Calculated properties

## a-HfO2 with an OH site density of 6.7 sites/nm², reaction HfCl4 → HfCl3* + Cl* at a full inhibitor layer of trimethoxy(phenyl)silane (bound by SiPh(OMe)3 + H* → SiC8H11O2* + CH4O; 2.5 per nm²), 1.19 nm² surface unit cell
rev-vdW-DF2//r2SCAN+rVV10 results
remark: not checked against measurements; an unconfirmed saddle; one patch of a glass that a learned potential made
transition-state energy (relative to the separated reactants): 1.22 eV
activation barrier (from the adsorbed state): 1.95 eV
shift of the transition-state energy by the inhibitor (inhibited less uninhibited surface, each at its best site): 2.98 eV

## N2OSi2 (space group Cmc21), complex formed by a vacancy on the O sublattice and a C dopant on a N site, charge 0, spin 1/2, about C1 symmetry, nucleus: Si with 1 O at 1.63 Å, 2 N at 1.72 to 1.73 Å and 1 C at 1.81 Å, 1.81 Å from the atom with the most spin
r2SCAN on HSE06 geometries results
net spin on the atom (in its Voronoi cell): 0.014 electrons

## ruthenium silicide (RuSi) (space group Pm-3m), oxygen trapped by the ruthenium vacancy, O with 2 Si and 1 Ru neighbors
RPBE on rescaled r2SCAN geometries results
remark: not checked against measurements
binding energy of interstitial O to the vacancy (positive if they attract, without zero-point energy): 2.42 eV
binding energy of interstitial O to the vacancy (positive if they attract, with zero-point energy from r2SCAN): 2.40 eV

## monoclinic (P21/c) Hf0.5Zr0.5O2 with Al on 6.25% of the cation sites and compensating vacancies on 1.56% of the O sites, clamped to the polar phase's (111) plane at +3% biaxial strain, in its own lowest orientation, one quasi-random Hf15Zr15Al2O63 cell
r2SCAN+rVV10 results
mean Born effective charge of Al: 3.35 e
mean Born effective charge of Hf: 5.14 e
mean Born effective charge of Zr: 5.23 e
mean Born effective charge of O: -2.58 e

## the aqueous cleavage of the Si-O bond of SiH2(OH)-OSiH3 (a cluster model of hydrogen silsesquioxane) by OH⁻, 3 further explicit waters, etchant at 1 mol/L, associative path
LC-ωPBE-D3(BJ)/SMD//B3LYP-D4 results
remark: this method missed its lab check
Gibbs energy of the reactant complex relative to the separated reactants (25 °C): -10.1 kJ/mol
Gibbs energy of the first transition state relative to the separated reactants (Si-O forms and 2 H transfers, 25 °C): 39.6 kJ/mol
Gibbs energy of the intermediate relative to the separated reactants (adduct, 25 °C): 11.8 kJ/mol
Gibbs energy of the second transition state relative to the separated reactants (Si-O breaks, 25 °C): 25.2 kJ/mol
Gibbs energy of the product complex relative to the separated reactants (25 °C): -7.9 kJ/mol

## clean (0001) face of Al2O3 in the alpha phase, surface O atom (bonded to 5 Al; 2.2 Å below the adsorbate-free surface's top heavy atom; one of 3 alike) beside reacted SiH3Cl (split into SiH3 (on O) and Cl (on Al)), coverage = 0.73/nm2
r2SCAN+rVV10 results
remark: other products may be lower
shortest bond length O-Al: 1.87 Å
longest bond length O-Al: 2.18 Å

## underdense amorphous InGaZnO4 of density 5.53 g/cm³, O atom (bonded to 1 In, 1 Ga and 1 Zn; 3.12 Å from the defect) at interstitial H (charge -1; as a hydroxyl; nearest metals Ga at 2.4 Å, In at 2.6 Å, In at 2.7 Å, Ga at 2.7 Å and Ga at 2.9 Å)
HSE06 on r2SCAN geometries results
remark: such values missed their lab check; a learned potential made the glass; metals trap two of the electrons, and in HSE06 such forms are almost never as stable as charge +1
quadrupole coupling C_Q of ¹⁷O: -5.00 MHz

## SiO2 on Si(001) (model 2), Si dangling bond (backed by three Si, a centre of the Pb family) near the interface, 1.1 Å into the Si from interface 1, total charge 0, reaction: Si• + H2 → Si-H + H
HSE06 + transition-state theory with a kT/h prefactor results
remark: one path at one site in one model; the released atom ends up bonded, not free; this method missed its lab check
log10 of the zero-point-corrected forward rate per second (at 125 °C): 2.7
log10 of the zero-point-corrected forward rate per second (at 400 °C): 7.1

## a-InZnO (In:Zn = 1:3), O atom (bonded to 1 In and 3 Zn; 2.90 Å from the defect) at interstitial H (charge -1; as H on metal; nearest metals Zn at 1.6 Å, Zn at 1.9 Å, In at 2.7 Å, Zn at 2.9 Å and Zn at 2.9 Å)
LAK on r2SCAN geometries results
remark: such values missed their lab check; a learned potential made the glass; usually not the lowest form at this charge; includes a lasting rearrangement of the glass
quadrupole coupling C_Q of ¹⁷O: 2.42 MHz

## Ca/Zr co-substituted wurtzite Al0.75Sc0.25N with cation-site fractions of 4.17% Ca and 4.17% Zr, σ = 0, single SQS configuration, Al32Sc12Zr2Ca2N48
r2SCAN+rVV10 results
volume per cation site: 23.31 Å³
c/a ratio: 1.535
mean internal parameter u: 0.3945

## gaseous AlCl3(NMe3)⁻, doublet, in loosely held pieces, anion of: trichloro(trimethylamine)aluminium
ωB97X-D3(BJ) results
zero-point energy: 3.209 eV

## 2H-MoS2 (P63/mmc) with V on 2% of the Mo sites (3.7×10²⁰ cm⁻³), bulk layered crystal, periodic array of neutral dopants, at the undoped r2SCAN+rVV10 lattice, no spin-orbit coupling
r2SCAN on r2SCAN+rVV10 geometries results
remark: not checked against measurements
shift of the valence band edge on doping (aligned at the host's cores): 0.049 eV
spectral weight kept by the valence band edge: 97 %
share of the valence band edge on V: 3.6 %
shift of the conduction band edge on doping (aligned at the host's cores): 0.021 eV
spectral weight kept by the conduction band edge: 99 %
share of the conduction band edge on V: 0.9 %

## H-terminated Ge(100)-(2×1) (one H per dimer atom), etch step (*Ge)2(*GeH)GeH + HBr(g) → (*Ge)2(*GeH)GeBr + H2(g) (HBr replacing H), 1.28 nm² supercell
r2SCAN+rVV10 results
zero-point correction to the activation barrier (from the adsorbed state): -0.02 eV
zero-point correction to the transition-state energy (relative to the separated reactants): 0.00 eV
zero-point correction to the adsorption energy before reaction: 0.02 eV
zero-point correction to the reaction energy (from the separated reactants to the separated products): -0.07 eV

## reaction Ta(CO)* → Ta* + CO* on Si-terminated TaSi2(10-12)
harmonic transition-state theory on r2SCAN+rVV10//rev-vdW-DF2 results
remark: the same calculation in rev-vdW-DF2 missed its lab check on barriers; the surface itself rearranges
log10 of the forward rate constant in s⁻¹ (200 °C): -1.6
log10 of the forward rate constant in s⁻¹ (300 °C): 1.1
log10 of the forward rate constant in s⁻¹ (400 °C): 3.0

## gaseous SeCl(NEtMe), name: chloro(ethylmethylamido)selenium
binary-encounter-Bethe (BEB) theory on Hartree-Fock orbitals with an ωB97M-V threshold results
remark: not checked against measurements
total electron-impact ionization cross section at 10 eV: 0.317 Å²
total electron-impact ionization cross section at 12 eV: 0.937 Å²
total electron-impact ionization cross section at 15 eV: 2.60 Å²
total electron-impact ionization cross section at 20 eV: 6.35 Å²
total electron-impact ionization cross section at 30 eV: 11.8 Å²
total electron-impact ionization cross section at 50 eV: 16.2 Å²

## the gas-phase reaction WCp2H2 + NH3 → WCpH2(NH2) + CpH
transition-state theory on r2SCAN-D4//PBE0-D3(BJ) results
remark: not checked against measurements; the saddle lies below the separated products; the barrier from the reactants' complex may be much higher
log10 of the rate per molecule in s⁻¹ under 100 Pa of the co-reactant (200 °C): -15.1
log10 of the rate per molecule in s⁻¹ under 100 Pa of the co-reactant (300 °C): -12.0
log10 of the rate per molecule in s⁻¹ under 100 Pa of the co-reactant (400 °C): -9.9

## reaction Ti(CH3NCH2)(N(CH3)2)3* → Ti(N(CH3)2)3* + CH3NCH2* on Si-terminated C54-TiSi2(111)
rev-vdW-DF2 results
remark: the surface itself rearranges
Ti-N distance in the transition state (breaking bond): 2.50 Å
magnitude of the transition state's imaginary frequency (rigid slab): 95 cm-1
net Bader charge on the adsorbate in the transition state: -1.11 e
zero-point correction to the forward barrier: -0.04 eV

## amorphous In-Ga-Zn oxide (In:Ga:Zn = 4:1:1), O atom (bonded to 3 In and 1 Zn; 3.68 Å from the defect) at an O vacancy holding one H (charge +1; as H on metal; the missing O was bonded to 2 In, 1 Ga and 1 Zn; nearest metals Ga at 2.0 Å, Zn at 2.2 Å, In at 2.4 Å, In at 2.6 Å and In at 2.8 Å)
DFT-r2SCAN results
remark: such values missed their lab check; a learned potential made the glass
quadrupole coupling C_Q of ¹⁷O: 1.14 MHz
field-gradient asymmetry η: 0.82

## NbB2 (space group P6/mmm), Cu migration by the vacancy mechanism, on Nb's site, paired with a vacancy of Nb
DFT-r2SCAN results
Bader charge of Cu (at the transition state): 0.25 e
magnetic moment of Cu (at the transition state): 0.03 μB
relaxation volume (at the transition state): 0.7 Å³
shortest Cu-B distance (at the transition state): 2.10 Å
shortest Cu-Nb distance (at the transition state): 2.61 Å

## gas-phase dissociative ionization e⁻ + SnPhCl3 → SnCl3⁺ + Ph + 2 e⁻
r2SCAN-D4//ωB97X-D3(BJ) results
remark: not checked against measurements
thermochemical threshold energy at 0 K: 11.72 eV

## Ru (space group P63/mmc), P_i migration, parallel to [001] (fastest direction), P2 pressure of 1 bar, dilute-solution approximation, ignoring compound precipitation
RPBE + harmonic transition-state theory on rescaled r2SCAN geometries and vibrations results
remark: not checked against measurements; the small cell strains the interstitial, raising its energy; the small cell strains the saddle, raising its energy
log10 of the permeability in atoms/(m s) (100 °C): -28.2
log10 of the permeability in atoms/(m s) (400 °C): -7.9
log10 of the permeability in atoms/(m s) (800 °C): 1.5

## scission of surface-bound CCN into surface-bound CN and a carbon adatom on the Al termination of Al3Ti(110)
optB88-vdW//rev-vdW-DF2 results
remark: not checked against measurements
reaction energy (each species adsorbed separately): 1.19 eV

## wurtzite ZnO (space group P63mc), Na on Zn's site, charge -1
DFT-r2SCAN results
Bader charge of O (mean over 4 atoms 2.2 Å from the defect's centre): -1.29 e
Bader charge of Zn (mean over 8 atoms 3.2 Å from the defect's centre): 1.27 e
Bader charge of O (one atom 3.2 Å from the defect's centre): -1.28 e
Bader charge of Zn (mean over 4 atoms 3.3 Å from the defect's centre): 1.27 e

## Sr/Sn co-doped zinc-blende GaN (25% Sr and 25% Sn, as fractions of cation sites), σ = 0, single SQS configuration, Ga24Sr12Sn12N48
r2SCAN+rVV10 results
remark: not checked against measurements
lattice constant a: 4.864 Å